Crystal; Symmetry; Functional; Remark; Energy of mixing from CdZn2STe2 and HgZn2STe2 in the I-4m2 structure [meV/atom]
CdHgZn4S2Te4; C222; LDA; doubtful: it includes the strain energy of another functional's geometry; -0.081